{"formula": "monoclinic Be2Cd2SeS3", "sg": "#6", "xc": "DFT (r2SCAN)", "density [g/cm3]": 4.344, "mean nearest-neighbour (NN) spacing [Å]": 2.220, "cell parameter a [Å]": 5.436, "b-axis length [Å]": 3.783, "length of lattice vector c [Å]": 7.770, "lattice parameter β (conventional cell) [°]": 90.49}